We ran DFT (r2SCAN) on NaMgIrH6 (space group F-43m) and found that its calculated density is 5.14 g/cm^3, its energy relative to competing phases is 22 meV atom⁻¹ and its energy of cohesion is 3.11 eV/atom.
When BaSi (space group Cmcm) (no spin) is calculated with r²SCAN+rVV10, the calculated density is 4.42 g/cm^3, the energy of cohesion is 4.08 eV/atom and the DOS(E_F) is 0.246 per eV per atom. As measured, BaSi (Cmcm) has a density of 4.433 g/cm³ (X-ray).
We ran BEEF-vdW on CaTbAl4 (space group F-43m) and found that its calculated density is 4.11 g/cm^3 and its DOS(E_F) is 0.56 per eV per atom.
When TaNbC2 (space group P63/mmc) is calculated with DFT (r2SCAN), the calculated density is 11.09 g/cm^3, the energy of cohesion is 8.09 eV/atom and the DOS(E_F) is 0.174 per eV per atom.
We ran r²SCAN+rVV10 on Li8HgCd3Cl16 (space group Pm) and found that its calculated density is 3.33 g/cm^3 and its energy of cohesion is 3.10 eV/atom.
We ran DFT (r2SCAN) on RbTaO3 (space group P4mm) and found that its calculated density is 6.44 g/cm^3 and its energy of cohesion is 6.27 eV/atom.
We ran DFT (r2SCAN) on Ba3SrAl8 (space group P4/mmm) and found that its calculated density is 3.40 g/cm^3, its energy of cohesion is 3.29 eV/atom and its DOS(E_F) is 0.35 per eV per atom.
When Cs2KBiF6 (space group R-3) is calculated with DFT (r2SCAN), the calculated density is 4.75 g/cm^3, the energy relative to competing phases is -18 meV atom⁻¹ and the energy of cohesion is 3.84 eV/atom.
We ran DFT (r2SCAN) on SnIF (space group Pnma) and found that its calculated density is 5.06 g/cm^3, its energy relative to competing phases is 30 meV atom⁻¹ and its energy of cohesion is 3.24 eV/atom.
We ran DFT (r2SCAN) on CaMgNi4 (space group F-43m) and found that its calculated density is 5.93 g/cm^3, its energy relative to competing phases is 5 meV atom⁻¹, its energy of cohesion is 3.87 eV/atom and its DOS(E_F) is 0.71 per eV per atom.
We ran r²SCAN+rVV10 on MgCd4Cl10 (space group R-3m) and found that its calculated density is 3.79 g/cm^3, its energy relative to competing phases is 6 meV atom⁻¹ and its energy of cohesion is 2.93 eV/atom.
When Sr2ZnN2 (space group I4/mmm) is calculated with r²SCAN+rVV10, the calculated density is 4.76 g/cm^3, the energy relative to competing phases is -146 meV atom⁻¹ and the energy of cohesion is 3.80 eV/atom.
We ran r²SCAN+rVV10 on LiPb2F5 (space group Cmc21) and found that its calculated density is 7.25 g/cm^3, its energy relative to competing phases is 41 meV atom⁻¹ and its energy of cohesion is 4.24 eV/atom.
When ZrTeI (space group Pmmn) is calculated with r²SCAN+rVV10, the calculated density is 6.05 g/cm^3, the energy of cohesion is 4.38 eV/atom and the DOS(E_F) is 0.456 per eV per atom.
We ran DFT-PBE on BaSn3 (space group Pm-3m) and found that its calculated density is 6.61 g/cm^3, its energy relative to competing phases is 82 meV atom⁻¹, its energy of cohesion is 3.24 eV/atom and its DOS(E_F) is 0.25 per eV per atom.
When PrPtP (space group P63/mmc) is calculated with DFT (r2SCAN), the calculated density is 9.82 g/cm^3, the energy relative to competing phases is -98 meV atom⁻¹ and the DOS(E_F) is 0.38 per eV per atom.
We ran DFT (r2SCAN) on AcPdPbBi (space group P4/nmm) and found that its calculated density is 10.61 g/cm^3, its energy relative to competing phases is 136 meV atom⁻¹, its energy of cohesion is 3.84 eV/atom and its DOS(E_F) is 0.60 per eV per atom.
We ran r²SCAN+U on O1-CoO2 and found that its calculated density is 4.80 g/cm^3 and its energy relative to competing phases is 187 meV atom⁻¹.
When Ba4Cu2S3 (space group P-3m1) is calculated with DFT-PBE, the calculated density is 4.65 g/cm^3, the energy relative to competing phases is 41 meV atom⁻¹, the energy of cohesion is 4.04 eV/atom and the DOS(E_F) is 0.19 per eV per atom.
When alpha-CsHF2 (space group I4/mcm) is calculated with r²SCAN+rVV10, the calculated density is 4.04 g/cm^3, the energy relative to competing phases is -46 meV atom⁻¹ and the energy of cohesion is 3.68 eV/atom. Measurements on it find a density of 3.86 g/cm³ (tetragonal, 298 K).
We ran DFT (r2SCAN) on CaLaSi (space group P63/mmc) and found that its calculated density is 4.22 g/cm^3, its energy of cohesion is 4.02 eV/atom and its DOS(E_F) is 0.616 per eV per atom.
When Nd3CuAl5 (space group Imma) is calculated with DFT (r2SCAN), the calculated density is 5.60 g/cm^3, the energy relative to competing phases is 12 meV atom⁻¹ and the DOS(E_F) is 0.51 per eV per atom.
We ran DFT (r2SCAN) on ZrCuGeAs (space group P4/nmm) and found that its calculated density is 7.54 g/cm^3, its energy relative to competing phases is 2 meV atom⁻¹, its energy of cohesion is 4.75 eV/atom and its DOS(E_F) is 0.14 per eV per atom.
When HfTi4Te4 (space group I4/m) is calculated with DFT (r2SCAN), the calculated density is 7.34 g/cm^3, the energy relative to competing phases is 10 meV atom⁻¹, the energy of cohesion is 4.55 eV/atom and the DOS(E_F) is 0.75 per eV per atom.
When CsNiAs (space group Pnma) is calculated with DFT (r2SCAN), the calculated density is 4.81 g/cm^3, the energy relative to competing phases is 7 meV atom⁻¹, the energy of cohesion is 3.18 eV/atom and the DOS(E_F) is 0.37 per eV per atom.
We ran r²SCAN+rVV10 on KMo2As2 (space group I4/mmm) (spin polarization neglected) and found that its calculated density is 5.79 g/cm^3, its energy of cohesion is 4.18 eV/atom and its DOS(E_F) is 0.139 per eV per atom.
When Sr3SnSe4 (space group I-43m) is calculated with r²SCAN+rVV10, the calculated density is 4.87 g/cm^3, the energy relative to competing phases is 36 meV atom⁻¹ and the energy of cohesion is 4.39 eV/atom.
We ran DFT-PBE on PtBe (space group P63/mmc) and found that its calculated density is 13.96 g/cm^3, its energy relative to competing phases is 187 meV atom⁻¹, its energy of cohesion is 5.18 eV/atom and its DOS(E_F) is 0.15 per eV per atom.
When BaIrBe2 (space group R-3m) is calculated with DFT (r2SCAN), the calculated density is 7.49 g/cm^3, the energy of cohesion is 4.48 eV/atom and the DOS(E_F) is 0.46 per eV per atom.
We ran DFT (r2SCAN) on LiAuO2 (space group C2/m) and found that its calculated density is 8.69 g/cm^3 and its energy of cohesion is 3.61 eV/atom.
When ScOsSi (space group P-62m) is calculated with DFT-PBEsol, the calculated density is 9.69 g/cm^3 and the DOS(E_F) is 0.26 per eV per atom.
We ran r²SCAN+rVV10 on Ce3B2C3 (space group Cmmm) and found that its calculated density is 6.86 g/cm^3, its energy relative to competing phases is 82 meV atom⁻¹, its energy of cohesion is 6.51 eV/atom and its DOS(E_F) is 0.54 per eV per atom.